r²SCAN+U+rVV10 predicts that monoclinic FrFeI3 (space group #15) has a volume of 39.3 Å³ per atom.

r²SCAN+rVV10 predicts that orthorhombic CaPdBi3 (space group #38) has a principal component of the electric field gradient at the calcium site of -1.62 ×10²¹ V/m², an EFG asymmetry (Ca) of 0.70, a size of the Ca NMR quadrupolar coupling C_Q of 1.60 MHz, a maximum calcium nuclear quadrupole resonance (NQR) frequency of 0.325 MHz, a principal component of the electric field gradient at the palladium site of 0.26 ×10²¹ V/m² and an EFG asymmetry (Pd) of 0.65.

r2SCAN predicts that monoclinic Ba3PtIn (space group #12) has a formation enthalpy of -0.59 eV per atom.

r2SCAN predicts that PuP2O7 (space group Pa-3) has a volume magnetization μ_0M of 0.27 T.

r2SCAN gives triclinic La3OsO8 (space group #2) a mean Os spin moment together with the spin it induces in its surroundings of 1 Bohr magnetons.

r2SCAN gives the 193Ir Mössbauer spectrum of Ca2La2Ir (space group P4/mmm) an Ir Mössbauer isomer shift with respect to iridium metal of 3.71 mm/s.

r2SCAN gives tetragonal Ni2PdGa2 (space group #127) (remark: metallic, and in good metals electrons carry most of the heat) a B/G of 3.17, a speed of sound (longitudinal) of 5.04 km/s, a speed of sound (transverse waves) of 2.38 km/s, an average sound velocity of 2.67 km/s, a θ_Debye of 340 K and a κ_min of 0.99 W/mK.

r²SCAN+U predicts that CeFeO3 (space group Pnma) has a minimum Fe–O interatomic distance of 2.01 Å and a minimum Ce–O interatomic distance of 2.37 Å.